First-principles data

cubic Ti3Ta3N (Fd-3m); r²SCAN; quadrupole coupling size (N): 0.160 MHz; highest NQR line (N): 0.120 MHz
tetragonal Ba2Cu2CmNbO8 (P4/mmm); r²SCAN+U; quadrupole coupling size (Cu): 66.9 MHz; highest NQR line (Cu): 33.4 MHz; field gradient Vzz (Nb): -7.19 ×10²¹ V/m²; field gradient's asymmetry (Nb): 0.00; quadrupole coupling size (Nb): 55.7 MHz; highest NQR line (Nb): 9.28 MHz
monoclinic LiVO2F2 (P2_1/c); r²SCAN; quadrupole coupling size (V): 5.20 MHz; highest NQR line (V): 1.09 MHz
cubic Ti3IrAl2C (Fd-3m); r²SCAN; quadrupole coupling size (Al): 2.13 MHz; highest NQR line (Al): 0.639 MHz; field gradient Vzz (C): -0.28 ×10²¹ V/m²; field gradient's asymmetry (C): 0.00
trigonal LaScPt2Zn2 (P-3m1); r²SCAN; quadrupole coupling size (Sc): 8.44 MHz; highest NQR line (Sc): 1.81 MHz; field gradient Vzz (Zn): 8.25 ×10²¹ V/m²; field gradient's asymmetry (Zn): 0.00; quadrupole coupling size (Zn): 24.3 MHz; highest NQR line (Zn): 7.30 MHz
orthorhombic CaCuZn3 (Cmcm); r²SCAN; quadrupole coupling size (Cu): 17.4 MHz; highest NQR line (Cu): 8.89 MHz
tetragonal Ir2InGa (P4/mmm); r²SCAN; quadrupole coupling size (Ga): 6.92 MHz; highest NQR line (Ga): 3.46 MHz
monoclinic Cs2BaIn2I6 (C2/m); r²SCAN+rVV10; quadrupole coupling size (Ba): 15.7 MHz; highest NQR line (Ba): 8.68 MHz; field gradient Vzz (In): 4.62 ×10²¹ V/m²; field gradient's asymmetry (In): 0.78; quadrupole coupling size (In): 86.3 MHz; highest NQR line (In): 13.7 MHz
monoclinic RbKAsH (Cm); r²SCAN+rVV10; quadrupole coupling size (K): 2.01 MHz; highest NQR line (K): 1.01 MHz; field gradient Vzz (As): 26.9 ×10²¹ V/m²; field gradient's asymmetry (As): 0.03; quadrupole coupling size (As): 202 MHz; highest NQR line (As): 101 MHz
MgMoO4 (C2/c); r²SCAN+rVV10; quadrupole coupling size (Mo): 7.00 MHz; highest NQR line (Mo): 2.02 MHz
tetragonal Ti4IrSb2 (I4/mcm); r²SCAN; quadrupole coupling size (Sb): 140 MHz; highest NQR line (Sb): 40.9 MHz
trigonal Pu2O2S (P-3m1); r²SCAN; quadrupole coupling size (S): 3.67 MHz; highest NQR line (S): 1.84 MHz